First-principles data

With r2SCAN, we obtain for Ge$_{3}$P$_{4}$ in P$\bar{4}$3m a volume per atom of 20.3 A^3/atom.
With r2SCAN+rVV10, we obtain for Au$_{8}$Li in I4/mmm a volume per atom of 16.7 A^3/atom.
Calculations on CoNiInSb in Pmma with MACE-MPA-0 (machine-learned potential) yield a volume per atom of 17.5 A^3/atom.
Calculations on Mg$_{3}$Cu$_{2}$Zn$_{2}$P$_{4}$ in P$\bar{3}$m1 (ε_[11$\bar{2}$0] = -1.6%, uniaxial) with r2SCAN yield a volume per atom of 16.1 A^3/atom.
With PET-OMAD-S (machine-learned potential), we obtain for Sn5SSe3Te in I4mm a volume per atom of 26.9 A^3/atom.
With r2SCAN+SOC, we obtain for W4Mo3 in R-3m a volume per atom of 15.8 A^3/atom.
With HSE12s, we obtain for Co$_{3}$Pt$_{4}$Cu$_{5}$ in P3m1 (remark: doubtful: the cell isn't fully relaxed) a volume per atom of 13.7 A^3/atom.
Calculations on In2SeS in P-6m2 with LDA yield a volume per atom of 26.3 A^3/atom.
Calculations on InAl3P4 in Amm2 (-1% biaxial strain in the (100) plane) with GFN1-xTB (tight binding) yield a volume per atom of 22.4 A^3/atom.
Calculations on CaNiCoC$_{2}$ in I$\bar{4}$m2 with LDA yield a volume per atom of 10.9 A^3/atom.
With MACE-MPA-0 (machine-learned potential), we obtain for Hf2V2SiGe in Cmcm a volume per atom of 16.3 A^3/atom.
Calculations on In2BP2As in I-4m2 with r2SCAN yield a volume per atom of 21.2 A^3/atom.
Calculations on O2BrF in Cc (at 2 GPa) with r2SCAN+D3(BJ) yield a volume per atom of 14.4 A^3/atom.
Calculations on MoRu$_{3}$Co$_{2}$ in P$\bar{6}$m2 with MACE-MPA-0 (machine-learned potential) yield a volume per atom of 13.2 A^3/atom.
Calculations on Tl$_{2}$GeSe$_{3}$ in P$\bar{1}$ (biaxial ε$_{∥}$ = -0.75%, (001) plane) with r2SCAN yield a volume per atom of 30.1 A^3/atom.
With HSE06, we obtain for LiLuNiPb in F$\bar{4}$3m (biaxial ε$_{∥}$ = +1.5%, (001) plane) a volume per atom of 17.7 A^3/atom.